Calculated properties

At the LAK on r²SCAN geometries level, an In atom (bonded to 6 O; to 5 O without the defect; 3.76 Å from the defect) at interstitial H (charge -1; as H on metal; nearest metals Zn at 1.8 Å, In at 1.9 Å, In at 2.9 Å, In at 3.3 Å and In at 3.4 Å) in amorphous InGaZnO_x (In/Ga/Zn molar ratio 10/1/1) (remark: such values missed their lab check, which had only other elements; a learned potential made the glass; the structure isn't a minimum in HSE06; usually not the lowest form at this charge) shows a ¹¹⁵In C_Q of 168 MHz.

At the harmonic transition-state theory on r²SCAN+rVV10//rev-vdW-DF2 level, the reaction TiF4* → TiF3* + F* on Si-terminated C54-TiSi2(111) precovered with 8.8 CH3 per nm² (1.36 nm² cell) (remark: the same calculation in rev-vdW-DF2 missed its lab check on clean surfaces' barriers; the surface itself rearranges; the layer rearranges into a higher form than its reference, and a lower one may exist; may include a further rebuilding of the surface; DFT didn't follow the whole path; may be too fast, as any rise to the separated fragments isn't counted) shows a log₁₀ of the forward rate constant kf (s⁻¹) at 200 °C of -1.5, a log₁₀ of the forward rate constant kf (s⁻¹) at 300 °C of 0.6, a log₁₀ of the forward rate constant kf (s⁻¹) at 400 °C of 2.1 and a log10 of the reactive sticking coefficient at 300 °C, neglecting site blocking by the layer of -11.5.

According to rev-vdW-DF2, the reaction NiCp(NO)* → Ni(NO)* + (Cp)* on Si-terminated NiSi2(111) precovered with 7.8 Cl per nm² (1.15 nm² cell) (remark: this method missed its lab check on clean surfaces' barriers; the surface itself rearranges; the layer rearranges into a higher form than its reference, and a lower one may exist; any barrier to entering the layer is left out; only an estimate, as no saddle converged) has an apparent activation energy relative to the gas-phase reactant of 0.74 eV.

At the LDA on r²SCAN+rVV10 geometries level, a ferroelectric o-phase (Pca21) Hf0.5Zr0.5O2 (001) layer between two grounded Ti-terminated TiC (111) contacts (d = 8 cation planes, ordered cation sublattice, B1-phase TiC strained to be commensurate with the film, one domain, abrupt junctions, P referred to the cubic fluorite parent phase) (remark: the same calculation in HSE06 missed its lab check; the film became distorted at an interface) shows a Φn (P pointing away from the interface) of 0.67 eV and an electron Schottky barrier height with polarization pointing toward the interface of 0.28 eV.

According to HSE06 on r²SCAN geometries, a Zn atom (bonded to 4 O and 1 H; to 4 O without the defect; 2.17 Å from the defect) at interstitial H (charge -1; as H on metal; nearest metals Zn at 1.9 Å, In at 1.9 Å, Zn at 2.2 Å, Zn at 2.5 Å and Zn at 3.2 Å) in amorphous InGaZnO_x (In/Ga/Zn molar ratio 1/1/4) (remark: such values missed their lab check; a learned potential made the glass; usually not the lowest form at this charge; includes a lasting rearrangement of the glass) has a nuclear quadrupole coupling constant C_Q of ⁶⁷Zn of -11.4 MHz.

At the r²SCAN+rVV10 level, the 8-cation-layer unsupported (100) slab of polar Pmn2_1 HfO2 (H2O adsorbed on both surfaces at 3 per 39 Å² each, indexed to lattice parameters 3.4, 5.1 and 3.8 Å) (remark: not checked against measurements) shows a bulk-normalized polar displacement at the slab center (component along the bulk polarization) of 96 %, a magnitude of the in-plane cation–anion polar displacement at the film center of 0.301 Å and an out-of-plane cation–anion polar displacement magnitude δ⊥ at the film center of 0.000 Å.

At the r²SCAN+rVV10 on rescaled rev-vdW-DF2 geometries level, substitutional Rh at the Mo site 0.6 Å below the Si-terminated Mo3Si(110) surface (remark: the same calculation in rev-vdW-DF2 missed its lab check on pure metals) shows a Rh-for-Mo substitution energy vs. solid rhodium and molybdenum of -0.22 eV and an energy of the impurity at this site relative to the same kind of site 4.1 Å deep (negative means more stable here) of -0.85 eV.

At the HSE06 on r²SCAN+rVV10 geometries level, HfO2:Nd (Pca2₁, 6.25% cation-site substitution, 1.56% of O sites vacant for charge balance) ((111)-oriented film at +2% epitaxial strain, biaxial, one Hf30Nd2O63 special quasirandom structure, uniform switching through the Pbcm phase, oxygen ions passing through the cation planes) (remark: 4f levels left out) shows a calculated energy gap (at the transition state) of 5.02 eV.

At the r²SCAN with semicore states level, an O atom (bonded to 3 Ga at 1.86 to 1.91 Å) in amorphous gallium-zinc oxide (1:2 Ga:Zn) (defect-free, melt-quenched sample 4) (remark: such values missed their lab check; a learned potential made the glass) shows an electric quadrupole coupling constant C_Q of the O-17 nucleus of 6.03 MHz.

According to DD-r²SCAN, a Zn–Co defect pair (Zn(Si)–Co(i)) in Si (net spin moment: 0 μB for charge +1, 1 μB for charge 0) (remark: may be a broken-symmetry spin state; the spin is unsure; such values missed their lab check) has an Eem for electron capture at q = +1 (vertical, if radiative) of 0.98 eV and a vertical optical ionization energy, hole to the valence band, initial charge state +1 of 0.17 eV.

At the r²SCAN+rVV10 level, fluorinated anatase TiO2(101), with 5.2 terminal F and 5.2 bridging F per nm², after replacing 5.2 O per nm² by 2 F each (1.16 nm² cell) (remark: a rebuilt layer, which a real surface needn't reach) shows a ⟨q_Bader⟩ before modification, surface Ti sites taking up 1 added F of 2.37 e, a Q_Bader (mean, after modification) of surface Ti bonded to 1 added F of 2.38 e, an average backbond length to O before the modification for surface Ti bound to 1 of the added F (intact backbonds only) of 1.941 Å and an average backbond length to O after the modification for surface Ti bound to 1 of the added F (intact backbonds only) of 1.938 Å.

At the r²SCAN on HSE06 geometries level, Sc on the Zr site (Sc(Zr)) in monoclinic ZrO2 (charge 0, spin 1/2, about C1 symmetry, nucleus: O with 3 Zr at 2.04 to 2.18 Å, 2.82 Å from the atom with the most spin) (remark: a lower, rearranged state exists) shows a ¹⁷O quadrupole coupling constant of -1.27 MHz and an integrated spin magnetization in the atom's Voronoi volume of 0.057 electrons.

According to LAK on r²SCAN geometries, an O atom (bonded to 2 Ga and 1 Zn at 1.84 to 2.01 Å) in amorphous gallium-zinc oxide (2:1 Ga:Zn) (defect-free, melt-quenched sample 7) (remark: such values missed their lab check; a learned potential made the glass) has an electric quadrupole coupling constant C_Q of the O-17 nucleus of 5.26 MHz.

At the binary-encounter-Bethe (BEB) theory on G0W0 levels//ωB97X-D3(BJ) level, gaseous VO(OH)2 (name: dihydroxooxovanadium) (remark: not checked against measurements) shows a σ_ion (total, electron impact, 10 eV) of 0.0199 Å², a σ_ion (total, electron impact, 12 eV) of 0.0905 Å², a σ_ion (total, electron impact, 15 eV) of 0.939 Å², a σ_ion (total, electron impact, 20 eV) of 2.76 Å², a σ_ion (total, electron impact, 30 eV) of 5.43 Å² and a σ_ion (total, electron impact, 50 eV) of 8.02 Å².

At the GGA-PBEsol level, randomly placed Rh atoms on Mo sites in Mo (Im-3m) (12.0 per 100 lattice sites) shows a closest Rh···Rh contact of 2.74 Å, a minimum Rh–Mo nearest-neighbor distance of 2.53 Å and a closest Mo···Mo contact of 2.54 Å.

According to r2SCAN meta-GGA, interfacial Zr in the Ir(111)/Si3N4(0001) coincidence interface (beta polymorph of Si3N4) (one impurity atom per 1.60 nm², near-coincidence match of 25:3 surface cells, in-plane rotation 30°, misfit accommodated by straining Si3N4 3.2% and 3.2%) (remark: not checked against measurements; an idealized interface, with no sites tried inside the Si3N4; the fracture surfaces are metastable) has a ΔE_seg (free surface) for a solute moving from a bulk Ir substitutional site onto the Ir fracture surface, negative if bound of -0.78 eV.

At the HISS level, Tc on the In site (Tc(In)) in c-In2O3 (6-fold O-coordinated In site, mean distance 2.19 Å, total magnetic moment 1 μB for q = +3 and 2 μB for q = +2) (remark: such values missed their lab check) shows a PL FWHM (0 K, electron capture, initial charge +3) of 0.54 eV.

At the r²SCAN+rVV10 level, a wurtzite Al0.67Sc0.33N(0001) film sandwiched between two Al(111) electrodes under short-circuit boundary conditions (8 cation planes thick, ordered alloy with zigzag chains of the rarer cation, fcc Al strained to fit the film, abrupt single-domain model, polarized from bottom to top, with one N vacancy in the layer of cation plane 5 from the bottom, one per 55 Å², neutral cell, planes counted from the interface that the polarization points away from) (remark: not checked against measurements; an electrode reconstructed) shows a polar cation–anion off-centring along the film normal in cation layer 1 of 0.44 Å, a polar cation–anion off-centring along the film normal in cation layer 2 of 0.45 Å, a polar cation–anion off-centring along the film normal in cation layer 3 of 0.45 Å, a polar cation–anion off-centring along the film normal in cation layer 4 of 0.45 Å, a polar cation–anion off-centring along the film normal in cation layer 5 of 0.50 Å and a polar cation–anion off-centring along the film normal in cation layer 6 of 0.55 Å.

At the HSE06 hybrid DFT level, Cd on the Al site (Cd(Al)) in AlN (charge +1, spin 1, about C1 symmetry, nucleus: Al with 4 N at 1.88 to 1.90 Å, 1.9 Å from the atom with the most spin, mean of 2 alike) (remark: the isotropic part lacks core polarization) shows a ²⁷Al isotropic hyperfine coupling constant of -10.3 MHz and an axial part b of the aluminum-27 hyperfine interaction (A∥ = A_iso + 2b) of 0.42 MHz.

According to HSE06 hybrid DFT, Cr on the Ga site (Cr(Ga)) in GaAs (charge -1, spin 2, about Cs symmetry, nucleus: Ga with 4 As at 2.41 to 2.46 Å, 4.07 Å from the atom with the most spin) (remark: the isotropic part lacks core polarization) has an A_iso(⁶⁹Ga) of 31.8 MHz and an axial hyperfine coupling constant b of ⁶⁹Ga (with A∥ = a + 2b) of 0.84 MHz.

At the HSE06 hybrid DFT level, near-interfacial V_O defect with one H atom added, a-HfO2 on a-SiO2, model #2 (d_int = 0.3 Å (in a-HfO2, from interface #1)) (remark: one site in one model; a lower structure may be missing; not checked against measurements) shows an Eb(H) at EF = midgap of a-HfO2 (vs. free H atom, Eb > 0 means bound) of 2.37 eV.

At the RPBE//rev-vdW-DF2 level, the reaction Co(CH2CCH2)(CO)* → Co(CO)* + CH2CCH2* on Co(0001) (remark: this method puts whole depositions too far uphill; a ligand is bound by another atom than usual; the program warned about an electronic state) shows a ΔE of reaction with adsorbates at infinite separation of 0.51 eV.

According to HSE06 on r²SCAN geometries, an O atom (bonded to 2 In, 1 Ga and 1 Zn; 2.89 Å from the defect) at interstitial H (charge +1; as a hydroxyl; nearest metals In at 2.5 Å, In at 2.6 Å, Ga at 2.9 Å, In at 3.2 Å and In at 3.5 Å) in amorphous InGaZnO4 of low density (5.53 g/cm³) (remark: such values missed their lab check; a learned potential made the glass) has an electric quadrupole coupling constant C_Q of the O-17 nucleus of 1.01 MHz.

At the r2SCAN meta-GGA level, Ti on Si's site next to interstitial N in 4H-SiC (P63mc) (in its lowest form at each charge) (remark: the spin is unsure; not checked against measurements) shows a lowest diagonal component of the elastic dipole tensor in its principal axes, for charge state +1 and a Fermi level at the valence band edge (positive if it swells the crystal) of 13.6 eV, an elastic dipole tensor, middle principal component, q = +1, EF at VBM, positive if the defect expands the lattice of 15.5 eV and an elastic dipole tensor, max. principal value (q = +1, EF at VBM, > 0 for expansion) of 30.2 eV.

At the rev-vdW-DF2 level, SiH2Br* → SiH2* + Br* on the Sc/Si-terminated ScSi(010) surface (lattice constants c < a < b) (remark: not checked against measurements; a bond is so stretched that an adsorbate may be little more than its pieces) shows a ΔE of reaction with adsorbates at infinite separation of -0.71 eV.

At the HSE06 ΔSCF on r²SCAN+rVV10 geometries level, a C atom (in C5H14NOSn; bonded to H, 2 C and Sn) of the adsorbed product of the step O-Sn(iPr)(NMe2)2* + H2O → O-Sn(iPr)(NMe2)(OH)* + HNMe2 (earlier: Sn(iPr)(NMe2)3 binds at O-H and loses NMe2 as HNMe2) on hydroxylated wurtzite ZnO(0001) (5.6 bridging OH/nm²) (0.92 nm⁻² coverage) (remark: not checked against measurements; the slab has an unscreened polarization field; the product may have lower forms) shows a core-level C 1s binding-energy shift (relative to C bonded to H, 2 C and Sn in gaseous Sn(iPr)(NMe2)3) of -2.26 eV.

According to r²SCAN+rVV10, O-deficient orthorhombic Pca2_1 ZrO2 with uncompensated vacancies on 1.56% of the O sites ((111) film at +2% biaxial strain, Zr32O63 cell, lowest unconstrained path found for polarization reversal in 32 formula units) (remark: not checked against measurements; the saddle is unconfirmed; a path that begins at a vacancy wasn't tried) has a polarization switching barrier of 16.9 meV per formula unit.

At the r²SCAN+rVV10 level, a 6-atom Ru cluster on θ-TaN(0001) with a full layer of NH in the sites of the next N (lowest-energy geometry found, no chemical reaction with the support) (remark: this method missed its lab check; the intact adatom is only metastable; rests on an intact structure that is metastable against reacting with the surface; the program warned about an electronic state; the slab's magnetism may be an artefact; an idealized termination) shows a binding energy per atom relative to isolated adatoms (positive = bound) of 1.32 eV.

According to r²SCAN+rVV10, the band of the symmetric C-H stretch of CH3 bonded to C (mixed with the antisymmetric C-H stretch of CH2 bonded to two C; one mode per cell) at the reacting site after the step O-H* + Ru(EtCp)2 → O-Ru(EtCp)* + EtCpH on (0001)-oriented α-Al2O3 with a hydroxylated surface (15.3 bridging OH sites/nm²) (cell area 1.4 nm²) (remark: the product may have lower forms) has a mean bond distance of the stretching bonds of 1.094 Å, a bond-parallel Cartesian force constant k∥ between the two bonded atoms of 29.5 eV/Å² and a share of the assigned vibration in the band of 60 %.

According to r2SCAN meta-GGA, Re-substituted In2O3 (Ia-3, 3.12% of In atoms replaced, dopant density 9.5×10²⁰ cm⁻³) (neutral dopants periodically arranged on sites of symmetry -3 with 6-fold oxygen coordination, undoped lattice constants from r2SCAN, SOC omitted) (remark: not checked against measurements) has an energy change from undoped to doped crystal for the lowest majority-spin sublevel of the conduction band minimum of -0.377 eV, a share of spectral weight held by the lowest level resulting from the splitting of the majority-spin CBM of 10 %, an energy change from undoped to doped crystal for the second-lowest majority-spin sublevel of the conduction band minimum of 0.042 eV and a percentage spectral weight of the second-lowest split CBM level, majority-spin channel of 89 %.

At the r²SCAN ΔSCF level, a Be–O defect pair (Be(B)–O(N)) in hexagonal BN (at the measured lattice, charge 0, atom: B with 2 N at 1.42 to 1.43 Å and 1 O at 1.44 Å, 1.4 Å from the defect) (remark: such values missed their lab check, which had only other elements) shows a B 1s BE shift vs. pristine crystal of 1.37 eV, an initial-state component of the boron 1s XPS chemical shift, referenced to the defect-free host of 1.27 eV and a ΔEB(B 1s) due to final-state effects (vs. the pristine host) of 0.10 eV.

At the RPBE level, a cluster of 6 Zn atoms on the bare ZrN(100) surface (lowest-energy geometry found, no chemical reaction with the support) (remark: the same calculation in r2SCAN+rVV10 missed its lab check; a larger cell may hold a lower, longer shape; the program warned about an electronic state; the flat form isn't level) shows a dissociation energy for loss of one atom as an isolated adatom of 0.46 eV.